First-principles data

Formula & Space group & Case & Functional & Remark & E$_{f}$ [eV] \\
\hline
trigonal BaLi$_{2}$MnO$_{8}$V$_{2}$ & P-3 & neutral vanadium-on-Li antisite, pure-element reservoirs, 42-atom supercell & N12 & doubtful: it includes the strain energy of another functional's geometry & 2.7 \\
tetragonal Pd$_{2}$PtZr & P4/mmm & neutral Pd-on-Zr antisite (Pd$_{Zr}$), pure-element reservoirs, 32-atom supercell & r²SCAN+SOC & - & 2.9 \\
rhombohedral Mo$_{6}$Nb & R-3 & neutral O interstitial (O$_{i}$), supercell size: 35 atoms, chemical potential limit: Nb-rich & r²SCAN+D3(BJ)-ATM & - & -0.3 \\
Ca3Ir2B & C2/c & neutral Ca vacancy (3-fold site), 24-atom cell, from the pure elements & PET-OMAD-S (machine-learned potential) & - & 2.3 \\
Nb2CN & P-6m2 & neutral Nb vacancy (next to 6 N), 32-atom cell, from the pure elements & PBEsol+D3(BJ)-ATM & - & 3.9 \\
tetragonal Cu$_{2}$LaO$_{2}$Te$_{2}$Y & P4mm & neutral vacancy on the O sublattice (V$_{O}$), pure-element reservoirs, 32-atom supercell & MACE-MPA-0+D3(BJ) (machine-learned potential) & - & 5.7 \\
cubic In$_{3}$Na & Pm-3m & neutral O interstitial (O$_{i}$), supercell size: 32 atoms, chemical potential limit: In-rich & LDA & doubtful: it includes the strain energy of another functional's geometry & -2.4 \\
trigonal AlIn$_{5}$N$_{6}$ & P3m1 & neutral Al-on-In antisite (Al$_{In}$) (site 2 of 5), pure-element reservoirs, 36-atom supercell & LDA & doubtful: it includes the strain energy of another functional's geometry & -2.7 \\
La2Ir3NiP4 & P-4m2 & neutral P-on-Ni antisite, 40-atom cell, from the pure elements & PBEsol & - & 0.5 \\
rhombohedral CdMgO$_{4}$Zn$_{2}$ & R3m & neutral Cd-on-Mg antisite (Cd$_{Mg}$), pure-element reservoirs, 32-atom supercell & PBEsol & - & 3.5 \\
cubic Ag$_{16}$Ca$_{6}$N & Im-3m & neutral vacancy on the Ca sublattice (V$_{Ca}$), pure-element reservoirs, 46-atom supercell & PBEsol & - & 2.3 \\
rhombohedral Ag$_{3}$Se$_{3}$Sn & R-3 & neutral Ag-on-Sn antisite (Ag$_{Sn}$), pure-element reservoirs, 28-atom supercell & SevenNet-0 (machine-learned potential) & - & 1.4 \\
triclinic HfN$_{8}$Nb$_{5}$Ta$_{2}$ & P1 & neutral Nb-on-Ta antisite (Nb$_{Ta}$) (site 1 of 2), pure-element reservoirs, 32-atom supercell & r²SCAN+SOC & doubtful: it includes the strain energy of another functional's geometry & -0.2 \\
GaAl3N4 & Cc & neutral N vacancy (site 4 of 4), 32-atom cell, from the pure elements & r²SCAN+D4 & - & 5.7 \\
trigonal Ga$_{2}$PdPt$_{3}$Y$_{2}$ & P3m1 & neutral vacancy on the Pt sublattice (V$_{Pt}$) (next to 3 Ga, 4 Pt and 4 Y), pure-element reservoirs, 32-atom supercell & MACE-MPA-0 (machine-learned potential) & - & 1.8 \\
RbLiCrO4 & P31c & neutral Rb vacancy, 42-atom cell, from the pure elements & optB88-vdW & doubtful: it includes the strain energy of another functional's geometry & 5.8 \\
monoclinic Hf$_{2}$Se$_{3}$Te & Cm & neutral vacancy on the Se sublattice (V$_{Se}$) (site 2 of 6), pure-element reservoirs, 36-atom supercell & PET-OMAD-S+D3(BJ) (machine-learned potential) & - & 3.4 \\
RbNaCuAs & P21/m & neutral Xe interstitial, 32-atom cell, from the pure elements & r²SCAN & - & 2.1 \\
Ta6W5Ru & Immm & neutral W vacancy (site 1 of 3), 24-atom cell, from the pure elements & r²SCAN & - & 3.0 \\
rhombohedral C$_{5}$Si$_{2}$TiW$_{2}$ & R3m & neutral Ti-on-W antisite (Ti$_{W}$) (site 2 of 2), pure-element reservoirs, 40-atom supercell & HSE06 & doubtful: it includes the strain energy of another functional's geometry & -2.1 \\
Ni & R-3m & neutral Ni vacancy (site 1 of 2), 27-atom cell, from the pure elements & PBEsol & doubtful: it relaxed to a cell whose proportions differ from the given one's by over 8% & 1.7 \\
tetragonal Al$_{2}$Ru$_{3}$Ti & P4/mmm & neutral Al-on-Ti antisite (Al$_{Ti}$), pure-element reservoirs, 24-atom supercell & SevenNet-0 (machine-learned potential) & - & 0.2 \\
rhombohedral Cd$_{5}$Se$_{2}$Te$_{6}$Zn$_{3}$ & R3m & neutral vacancy on the Zn sublattice (V$_{Zn}$) (next to 3 Se and 1 Te), pure-element reservoirs, 48-atom supercell & LDA & doubtful: it includes the strain energy of another functional's geometry & 2.4 \\
monoclinic NbP$_{2}$Ta & Pc & neutral P self-interstitial (P$_{i}$), pure-element reservoirs, 32-atom supercell & vdW-DF3-opt2 & doubtful: it includes the strain energy of another functional's geometry & 3.7 \\